Computed values

We ran HSE06 on Pd₆AlPb (#38) and found that its mean density of states in a window of roughly ±0.4 eV centred on EF is 0.453 states/eV per atom.

When BaAg₂SiSe₂Te₂ (#42) is calculated with SOGGA, the enthalpy of formation is -0.6 eV atom⁻¹.

When LiLa₂AuO₂Se₂ (#115) is calculated with TM, the enthalpy of formation is -2.2 eV atom⁻¹.

We ran MS0 on Cd₂Be₃Se₅ (#119) (remark: doubtful: it includes the strain energy of another functional's geometry) and found that its enthalpy of formation is -0.7 eV atom⁻¹.